Formula & Case & Method & Remark & Result \\
\hline
one Pd atom on free-standing monolayer 1T-PtSe2 with one Pt vacancy & where it lands from above & r2SCAN+rVV10 & this method missed its lab check & z (mid-plane of the sheet = 0) 2.87 angstrom \\
one tungsten atom on an unsupported 1T-phase SnS$_{2}$ monolayer with one sulfur vacancy on the upper side & at the highest point of the minimum-energy path through the sheet & r2SCAN+rVV10 & - & z (mid-plane of the sheet = 0) -2.28 angstrom; QTAIM charge of W 1.32 e; m$_{Hirshfeld}$(W) 1.99 μB; net spin moment 2 μB; nearest-neighbor W–S distance 2.23 angstrom; distortion energy of the sheet 3.80 eV \\
Ru/h-BN free-standing monolayer with a pentagon-heptagon grain boundary, tilt angle 21.8°, homoelemental B-B bonds (one Ru atom) & at the highest point of the minimum-energy path through the sheet & r2SCAN+rVV10 & - & z (mid-plane of the sheet = 0) 0.50 angstrom; QTAIM charge of Ru 0.03 e; m$_{Hirshfeld}$(Ru) 0.00 μB; net spin moment 0 μB; nearest-neighbor Ru–B distance 1.91 angstrom; nearest-neighbor Ru–N distance 1.92 angstrom \\
one Pb atom on free-standing monolayer 1H-WS2 with one S vacancy in the upper face & at the transition state for passing through & r2SCAN+rVV10 & - & z (mid-plane of the sheet = 0) -1.65 angstrom; QTAIM charge of Pb 0.54 e; m$_{Hirshfeld}$(Pb) 0.00 μB; net spin moment 0 μB; nearest-neighbor Pb–S distance 2.30 angstrom; nearest-neighbor Pb–W distance 2.57 angstrom \\
isolated W atom on substrate-free 1H-MoS$_{2}$ single layer with a same-side S vacancy pair on nearest-neighbour sites of the upper face & adsorbed from below & r2SCAN+rVV10 & this method missed its lab check & z (mid-plane of the sheet = 0) -2.16 angstrom \\
one Ti atom on free-standing monolayer 1T-PtS2 with one S vacancy in the upper face & where it lands from above & r2SCAN+rVV10 & this method missed its lab check & z (mid-plane of the sheet = 0) 1.19 angstrom \\
one Co atom on substrate-free monolayer 1H-MoTe$_{2}$ with an isolated O_Te point defect in the top Te sublayer & at the highest point of the minimum-energy path through the sheet & r2SCAN+rVV10 & - & z (mid-plane of the sheet = 0) -2.09 angstrom; QTAIM charge of Co -0.03 e; m$_{Hirshfeld}$(Co) 1.04 μB; net spin moment 1 μB; nearest-neighbor Co–Mo distance 2.21 angstrom; nearest-neighbor Co–Te distance 2.37 angstrom \\
Ir adatom on a free-standing 1H-MoS$_{2}$ monolayer with a single top-side S vacancy, biaxially stretched by 2% & at the highest point of the minimum-energy path through the sheet & r2SCAN+rVV10 & - & z (mid-plane of the sheet = 0) -0.66 angstrom; QTAIM charge of Ir -0.16 e; m$_{Hirshfeld}$(Ir) 0.11 μB; net spin moment 1 μB; nearest-neighbor Ir–S distance 2.21 angstrom; nearest-neighbor Ir–Mo distance 2.39 angstrom \\
one niobium atom on an unsupported 1T-phase ZrS$_{2}$ monolayer with one sulfur vacancy on the upper side & adsorbed from below & r2SCAN+rVV10 & this method missed its lab check & z (mid-plane of the sheet = 0) -2.07 angstrom \\
single Cu atom on suspended single-layer 1H-TaS$_{2}$ with one V_S in the top face & at the highest point of the minimum-energy path through the sheet & rev-vdW-DF2 & - & z (mid-plane of the sheet = 0) -0.42 angstrom; QTAIM charge of Cu 0.20 e; m$_{Hirshfeld}$(Cu) 0.00 μB; net spin moment 0 μB; nearest-neighbor Cu–S distance 2.11 angstrom; nearest-neighbor Cu–Ta distance 2.55 angstrom \\
single Re atom on unsupported 1H-phase MoS$_{2}$ monolayer with a Mo vacancy and three of the S atoms bonded to it also missing, cut from the upper face & relaxed adsorption geometry, approach from above & r2SCAN+rVV10 & this method missed its lab check & z (mid-plane of the sheet = 0) -0.11 angstrom \\
one V atom on free-standing monolayer 1H-MoSe2 with one Se vacancy in the upper face & at the transition state for passing through & r2SCAN+rVV10 & - & z (mid-plane of the sheet = 0) 0.11 angstrom; QTAIM charge of V 1.03 e; m$_{Hirshfeld}$(V) 0.44 μB; net spin moment 1 μB; nearest-neighbor V–Mo distance 2.41 angstrom; nearest-neighbor V–Se distance 2.46 angstrom \\
isolated iron atom on a free-standing hexagonal BN monolayer with a single nitrogen vacancy & at the highest point of the minimum-energy path through the sheet & r2SCAN+rVV10 & - & z (mid-plane of the sheet = 0) -0.10 angstrom; QTAIM charge of Fe -0.37 e; m$_{Hirshfeld}$(Fe) 1.09 μB; net spin moment 1 μB; nearest-neighbor Fe–B distance 1.75 angstrom; distortion energy of the sheet 3.31 eV \\
Mn adatom on free-standing 1L 1H-WSe$_{2}$ with one V_W point defect & relaxed adsorption geometry, approach from above & r2SCAN+rVV10 & this method missed its lab check & z (mid-plane of the sheet = 0) 0.06 angstrom \\
single Hf atom on suspended single-layer 1H-NbS$_{2}$ with one V_S in the top face & at the highest point of the minimum-energy path through the sheet & rev-vdW-DF2 & - & z (mid-plane of the sheet = 0) 0.59 angstrom; QTAIM charge of Hf 1.80 e; m$_{Hirshfeld}$(Hf) 0.00 μB; net spin moment 0 μB; nearest-neighbor Hf–S distance 2.42 angstrom; nearest-neighbor Hf–Nb distance 3.02 angstrom \\
single Cu atom on suspended single-layer 1H-WSe$_{2}$ with one V_Se in the top face & relaxed adsorption geometry, approach from above & r2SCAN+rVV10 & this method missed its lab check & z (mid-plane of the sheet = 0) 1.75 angstrom \\
one Mn atom on free-standing monolayer 1H-WS2 with two neighbouring S vacancies in the upper face & where it lands from above & r2SCAN+rVV10 & this method missed its lab check & z (mid-plane of the sheet = 0) 1.90 angstrom \\
single Au atom on unsupported 1H-phase WSe$_{2}$ monolayer with a W vacancy and three of the Se atoms bonded to it also missing, cut from the upper face & relaxed adsorption geometry, approach from above & r2SCAN+rVV10 & this method missed its lab check & z (mid-plane of the sheet = 0) 1.47 angstrom \\
isolated Ru atom on substrate-free 1H-MoS$_{2}$ single layer with a same-side S vacancy pair on nearest-neighbour sites of the upper face & adsorbed from below & r2SCAN+rVV10 & this method missed its lab check & z (mid-plane of the sheet = 0) -2.83 angstrom \\
one Li atom on substrate-free monolayer 1H-MoS$_{2}$ with an isolated O_S point defect in the top S sublayer & adsorbed from below & r2SCAN+rVV10 & this method missed its lab check & z (mid-plane of the sheet = 0) -3.06 angstrom \\
isolated Au atom on defective free-standing ML InSe (one V_Se, upper face) & relaxed adsorption geometry, approach from above & r2SCAN+rVV10 & this method missed its lab check & z (mid-plane of the sheet = 0) 2.46 angstrom \\
one Na atom on free-standing monolayer InSe with one Se vacancy in the upper face & where it lands from above & r2SCAN+rVV10 & this method missed its lab check & z (mid-plane of the sheet = 0) 4.41 angstrom \\
isolated Ag atom on defective free-standing ML InSe (one V_Se, upper face) & at the highest point of the minimum-energy path through the sheet & r2SCAN+rVV10 & - & z (mid-plane of the sheet = 0) -1.78 angstrom; QTAIM charge of Ag 0.15 e; m$_{Hirshfeld}$(Ag) 0.02 μB; net spin moment 1 μB; nearest-neighbor Ag–Se distance 2.60 angstrom; nearest-neighbor Ag–In distance 2.67 angstrom \\
one Cr atom on substrate-free monolayer 1H-MoTe$_{2}$ with an isolated O_Te point defect in the top Te sublayer & at the highest point of the minimum-energy path through the sheet & r2SCAN+rVV10 & - & z (mid-plane of the sheet = 0) -2.08 angstrom; QTAIM charge of Cr 0.68 e; m$_{Hirshfeld}$(Cr) 3.51 μB; net spin moment 4 μB; nearest-neighbor Cr–Mo distance 2.45 angstrom; nearest-neighbor Cr–Te distance 2.46 angstrom \\
single Cs atom on suspended single-layer 1H-NbS$_{2}$ with one V_S in the top face & relaxed adsorption geometry, approach from above & rev-vdW-DF2 & the same calculation in r2SCAN+rVV10 missed its lab check & z (mid-plane of the sheet = 0) 3.22 angstrom \\
one titanium atom on an unsupported 1T-phase HfS$_{2}$ monolayer with one sulfur vacancy on the upper side & relaxed adsorption geometry, approach from above & r2SCAN+rVV10 & this method missed its lab check & z (mid-plane of the sheet = 0) 2.19 angstrom \\
one Rh atom on free-standing monolayer 1H-WS2 with O in place of one S of the upper face & at the transition state for passing through & r2SCAN+rVV10 & - & z (mid-plane of the sheet = 0) 0.26 angstrom; QTAIM charge of Rh 0.13 e; m$_{Hirshfeld}$(Rh) 0.39 μB; net spin moment 1 μB; nearest-neighbor Rh–O distance 2.03 angstrom; nearest-neighbor Rh–S distance 2.27 angstrom \\
isolated Ga atom on defective free-standing ML GaS (one V_S, upper face) & at the highest point of the minimum-energy path through the sheet & r2SCAN+rVV10 & - & z (mid-plane of the sheet = 0) -2.17 angstrom; QTAIM charge of Ga 0.54 e; m$_{Hirshfeld}$(Ga) 0.00 μB; net spin moment 1 μB; nearest-neighbor Ga–S distance 2.10 angstrom; nearest-neighbour Ga-Ga distance 2.35 angstrom \\
one tin atom on an unsupported 1T-phase HfSe$_{2}$ monolayer with one selenium vacancy on the upper side & relaxed adsorption geometry, approach from above & r2SCAN+rVV10 & this method missed its lab check & z (mid-plane of the sheet = 0) 2.44 angstrom \\
one gallium atom on an unsupported 1T-phase PtS$_{2}$ monolayer with one sulfur vacancy on the upper side & relaxed adsorption geometry, approach from above & r2SCAN+rVV10 & this method missed its lab check & z (mid-plane of the sheet = 0) 2.17 angstrom \\
one niobium atom on an unsupported 1T-phase PtSe$_{2}$ monolayer with one selenium vacancy on the upper side & relaxed adsorption geometry, approach from above & r2SCAN+rVV10 & this method missed its lab check & z (mid-plane of the sheet = 0) 1.11 angstrom \\
one Sr atom on free-standing monolayer h-BN with a 21.8° tilt boundary of pentagons and heptagons, with B-B bonds & where it lands from below & r2SCAN+rVV10 & this method missed its lab check & z (mid-plane of the sheet = 0) -2.27 angstrom \\